{"compound": "Ti4Pt3CoSi8 (titanium platinum cobalt silicide)", "space_group": "Pm, No. 6", "method": "DFT-PBE", "density [g/cm³]": 7.205, "mean distance to the nearest neighbour [Å]": 2.433, "lattice constant a [Å]": 5.793, "lattice constant b [Å]": 3.610, "lattice constant c [Å]": 11.71, "β of the conventional cell [°]": 93.79}
{"compound": "ordered ZnS0.8Se0.2", "space_group": "Cm, No. 8", "method": "Stillinger-Weber (force field)", "volume [Å³ per atom]": 20.5}
{"compound": "ordered Si2.5Ge0.5C2", "space_group": "R3m, No. 160", "system": "under an applied pressure of 5 GPa", "method": "DFT-PBEsol", "remark": "doubtful: the cell's symmetry or starting geometry may have kept it from a lower structure", "volume [Å³ per atom]": 11.9}
{"compound": "ordered Si0.375Ge0.625", "space_group": "Pmm2, No. 25", "system": "-0.75% equibiaxial strain in (100)", "method": "DFT-PBEsol", "energy relative to the unstrained cell [meV/atom]": 1.383, "mean in-plane stress, positive in tension [GPa]": -1.350}
{"compound": "Li2AuGa", "space_group": "F-43m", "system": "at 5 GPa", "method": "MS2", "density of states within about 0.2 eV of the Fermi level [states/eV per atom]": 0.274, "mean Fermi velocity [10⁵ m/s]": 10.94}
{"compound": "C1 N1 Ti1 V1", "space_group": "R3m, No. 160", "system": "uniaxially strained by -0.5% along [0001]", "method": "DFT (LDA)", "mean transverse strain [%]": 0.125}
{"compound": "In5AlN6 (indium aluminum nitride)", "space_group": "R3, No. 146", "method": "DFT-PBE", "lattice constant a [Å]": 6.065, "lattice constant c [Å]": 16.97, "density [g/cm³]": 6.312, "mean distance to the nearest neighbour [Å]": 2.061, "shortest distance from N to its first shell of neighbours [Å]": 1.938, "longest distance from N to its first shell of neighbours [Å]": 2.179}
{"compound": "InAuSb2 (indium gold antimonide)", "space_group": "P3m1, No. 156", "method": "PET-OMat-S (machine-learned potential)", "shear modulus (Hill average) [GPa]": 6.68, "Young's modulus (Hill average) [GPa]": 19.04, "elastic constant C11 [GPa]": 50.17, "elastic constant C12 [GPa]": 39.73, "elastic constant C13 [GPa]": 35.12, "elastic constant C33 [GPa]": 69.88}
{"compound": "Ti2Nb3N5 (titanium niobium nitride)", "space_group": "R-3m, No. 166", "method": "MACE-MPA-0 (machine-learned potential)", "remark": "without LO-TO splitting", "top optical phonon [cm⁻¹]": 531}
{"compound": "ordered Si0.5Ge0.125Sn0.375", "space_group": "Cmm2, No. 35", "method": "PET-OMAD-S (machine-learned potential)", "elastic Debye temperature [K]": 290.1}
{"compound": "KLaTi2O6 (potassium lanthanum titanium oxide)", "space_group": "I-42m, No. 121", "system": "lattice fixed to that of KLaZr2O6", "method": "DFT-HSE06", "computed smallest direct gap [eV]": 2.974}
{"compound": "K2YAuCl6 (potassium yttrium gold chloride)", "space_group": "Fm-3m, No. 225", "method": "MS2", "computed band gap [eV]": 2.33}